| Formula | Space group | Case | Theory | Result |
|---|---|---|---|---|
| YFe2Ga | Pmma, orthorhombic | - | r²SCAN | net magnetic moment μ 1.07 μB/atom |
| Y6Si2AsS3 | C2/m, monoclinic | - | r²SCAN | plasma energy ħω_p 3.27 eV; rms electron group velocity at EF 7.29 ×10⁵ m/s; resistivity–mean free path product (ρλ) 33.9 ×10⁻¹⁶ Ω m²; minimum plasma frequency 3.10 eV; ħω_p (max) 3.40 eV; resistivity × MFP along the best axis 30.5 ×10⁻¹⁶ Ω m² |
| Ni5Pt7 | C2/m | - | r²SCAN | Bader volume averaged over Ni sites 10.2 Å^3; Bader volume averaged over Pt sites 16.1 Å^3 |
| β-uranium sesquinitride | - | - | r²SCAN | average partial charge on uranium by Bader partitioning 2.29 e; average partial charge on nitrogen by Bader partitioning -1.52 e |
| Rb3BS3 | P21/c, monoclinic | - | r2SCAN+rVV10 | elastic modulus c11 18.2 GPa; elastic modulus c12 12.9 GPa; elastic modulus c13 13.4 GPa; elastic modulus c22 40.3 GPa; elastic modulus c23 12.7 GPa; elastic modulus c33 40.9 GPa |
| Sc2OsPt | Fm-3m, cubic | osmium-189 Mössbauer spectra | r²SCAN | Os isomer shift relative to a ¹⁸⁹Ir source -1.07 mm/s; signed quadrupole coupling constant (QCC) of Os 0.00 mm/s |
| Cs2RbAlAs2 | Ibam, orthorhombic | - | r2SCAN+rVV10 | energy above hull (E_hull) 1 meV/atom; E_coh 2.72 eV per atom; calculated density 4.15 g/cm³ |
| TiTa2VC4 | P2/m, monoclinic | - | r²SCAN | average partial charge on titanium by Bader partitioning 1.78 e; average partial charge on tantalum by Bader partitioning 2.05 e; average partial charge on vanadium by Bader partitioning 1.58 e; average partial charge on carbon by Bader partitioning -1.87 e |
| barium arsenide | I-42d, tetragonal | - | r2SCAN+rVV10 | shortest Ba–As distance 3.19 Å |
| Y8MgNi2Al | Imm2, orthorhombic | - | r²SCAN | Bader volume averaged over Y sites 22.6 Å^3; Bader volume averaged over Mg sites 25.8 Å^3; Bader volume averaged over Ni sites 31.7 Å^3; Bader volume averaged over Al sites 40.0 Å^3 |
| MnFe2 | C2/m | - | r²SCAN | bulk resistivity times mean free path along the axis where the product is largest 47.6 ×10⁻¹⁶ Ω m² |
| Rh2SnGe | P21/c | - | r²SCAN | Rh 4d partial density of states at the Fermi level per eV per Rh atom 0.43; Sn 5s partial density of states at the Fermi level per eV per Sn atom 0.052; Sn 5p partial density of states at the Fermi level per eV per Sn atom 0.34; Ge 4s partial density of states at the Fermi level per eV per Ge atom 0.051; Ge 4p partial density of states at the Fermi level per eV per Ge atom 0.32 |
| Ca2Ni7GaP3 | I-4m2, tetragonal | - | r²SCAN | P 3p electron count per atom (filled states) 4.2; centre of gravity of the occupied P 3p states with respect to the Fermi energy -4.27 eV |
| Ti6Ir7Al16 | Fm-3m, cubic | - | r²SCAN | average partial charge on titanium by Bader partitioning 1.12 e; average partial charge on iridium by Bader partitioning -4.89 e; average partial charge on aluminum by Bader partitioning 1.72 e |
| KGeAsTe3 | P21/m | - | r2SCAN+rVV10 | K 3p electron count per atom (filled states) 6.0; occupied K 3p band centre relative to the VBM -14.65 eV; Ge 4s electron count per atom (filled states) 1.7; occupied Ge 4s band centre relative to the VBM -7.64 eV; Ge 4p electron count per atom (filled states) 2.4; occupied Ge 4p band centre relative to the VBM -3.68 eV |
| La2NiGa2 | C2/m | - | r²SCAN | La 5d electron count per atom (filled states) 2.1; centre of gravity of the occupied La 5d states with respect to the Fermi energy -1.92 eV; La 4f electron count per atom (filled states) 0.2; centre of gravity of the occupied La 4f states with respect to the Fermi energy -1.27 eV; Ni 3d electron count per atom (filled states) 8.8; centre of gravity of the occupied Ni 3d states with respect to the Fermi energy -1.94 eV |
| bismuth antimonide | R-3m, rhombohedral | - | r2SCAN+rVV10 | shortest Bi–Sb distance 2.99 Å |
| Sr2Rh4Bi3 | Cmce, orthorhombic | - | r²SCAN | shortest Rh–Bi distance 2.72 Å; shortest Sr–Rh distance 3.00 Å |
| Zr4Al11Si | Pmmm, orthorhombic | - | r²SCAN | bulk resistivity times mean free path along the axis where the product is largest 33.2 ×10⁻¹⁶ Ω m² |
| AgBi2Se3F | P21/m, monoclinic | - | r²SCAN | formation energy from the elements -0.73 eV per atom |
| C13H19AlCl2N2 | C2/c | - | HSE06 | calculated band gap 4.66 eV |
| MgRh3Ir2 | C2/m, monoclinic | iridium-193 Mössbauer spectra | r²SCAN | Ir isomer shift δ (vs. Ir metal) 0.50 mm/s |
| Pb5Cu(SeO3)4Cl4 | C2/c, monoclinic | - | r2SCAN+U | formation energy from the elements -1.21 eV per atom |
| LuCmTe3 | Cmcm | - | r2SCAN+rVV10 shifted to the HSE06 gap | refractive index n (λ → ∞) 3.18; optical dielectric constant 10.1; optical constant n at 589 nm 3.61; Δn (long-wavelength limit) 0.134; Δn(589 nm) 0.099; E_onset (direct absorption, α = 1/μm) 1.37 eV |